DFT results

We ran MS0 on Cl substituting for Se (site 3 of 3) in In6GaTe4Se3 (space group Cm) (1 in 9) and found that its density of states within about 0.4 eV of the Fermi level is 0.405 states/eV per atom.

We ran DFT-LDA on a neutral Se-site vacancy (V_Se) (site 1 of 5) in Zr₄SnSe₅Te₅ (space group No. 156) (periodic cell with 45 atoms) and found that its density of states within about 0.4 eV of the Fermi level is 0.366 states/eV per atom.

We ran TPSS on a neutral Ta-site vacancy (V_Ta) in TaMo₂ (space group No. 139) (periodic cell with 27 atoms) and found that its density of states within about 0.4 eV of the Fermi level is 0.668 states/eV per atom.

When Ti substituting for V in VW2B2 (space group P4/mbm) (1 in 6) is calculated with r2SCAN+SOC, the density of states within about 0.4 eV of the Fermi level is 0.409 states/eV per atom.

We ran r2SCAN meta-GGA on a neutral N self-interstitial (Nᵢ) in HfTa₃Nb₂N₆ (space group No. 156) (periodic cell with 48 atoms) and found that its density of states within about 0.4 eV of the Fermi level is 0.213 states/eV per atom.

When Hf₄NbCN₄ (space group No. 8) is calculated with optB88-vdW, the density of states within about 0.4 eV of the Fermi level is 0.324 states/eV per atom.

When TiPt (space group No. 123) is calculated with DFT (PBEsol), the density of states within about 0.4 eV of the Fermi level is 0.965 states/eV per atom.

When a neutral Cd vacancy in Pd5CdP (space group P4/mmm) (28-atom cell) is calculated with DFT (PBEsol), the density of states within about 0.4 eV of the Fermi level is 0.552 states/eV per atom.